Computed values

Formula & Space group & Case & Theory & Theoretical bandgap energy [eV] & experimental value \\
\hline
AgCd2GaTe4 & I-42m & - & DD-r2SCANH & 1.53 & - \\
thallium zirconium fluoride (Tl2ZrF6) & P-3m1 & - & WC & 4.86 & - \\
intermetallic TiAuZnSn & Pmmm & - & DFT (PBEsol) & 0.00 & - \\
V2MoFe & F-43m & - & vdW-DF-cx & 0.00 & - \\
Al3BP3As & Pmm2 & +1% (001) biaxial strain, out-of-plane dimension fixed & MGGAC & 1.61 & - \\
Ge5SSe2Te2 & R3m & +2% (0001) biaxial strain, out-of-plane dimension fixed & DFT-LDA & 0.27 & - \\
AlB2-type MnB2 & P6/mmm & +3.38% shear strain between [0001] and [11-20] & DFT-LDA & 0.00 & unstrained MnB2 (P6/mmm): band gap 0 eV (a metal, no gap) \\
β-Mg2Si & - & (110) biaxial strain, ε = +1% & r2SCAN0 & 1.30 & unstrained Mg2Si (antifluorite, Fm-3m): band gap 0.78 eV \\
indium chloride (InCl3) & R-3 & at 3 GPa & r2SCANh & 5.00 & - \\
magnesium zinc cadmium selenide (MgZnCdSe3) & P2_1 & - & HSE06 hybrid DFT & 2.59 & - \\
Mn3Si & Fm-3m & -1.2% uniaxial strain along [001] & WC & 0.00 & unstrained Mn3Si (Fm-3m): band gap 0 eV (metallic, no gap) \\
intermetallic Ti4RhAu7 & C2/m & - & HISS & 0.00 & - \\
C2BrNO & P-1 & - & SG4 & 3.10 & - \\
AgCuHgSiS4 & I-4 & - & HISS & 2.13 & - \\
intermetallic AuPd2Sn & P4/mmm & in the unit cell of AuAg2Sn & HSE06 hybrid DFT & 0.00 & - \\
Ca3Al2S6 & R3 & - & HSE06 hybrid DFT & 3.31 & - \\
TaNb2S2Se4 & P3m1 & in the unit cell of TaPt2S2Se4 & HISS+SOC & 0.00 & - \\
Ag2CdSnS2Se2 & Fmm2 & - & HSE06 hybrid DFT & 0.97 & - \\
Ti6Nb2VZn3 & Cmmm & +2.4% biaxial strain in the (001) plane & HISS & 0.00 & - \\
orthorhombic GeS & - & - & HSE06 hybrid DFT & 1.69 & band gap 1.6 eV \\
AgCuAl4 & P4/mcc & on the lattice of IrCuAl4 & r2SCAN meta-GGA & 0.00 & - \\
Cd2HgZnS3Se & Pm & - & HSE06 hybrid DFT & 1.50 & - \\
tantalum arsenide (TaAs2) & C2/m & - & DFT-LDA & 0.00 & - \\
NbPt3 & Pm-3m & on the lattice of NbRh3 & WC & 0.00 & - \\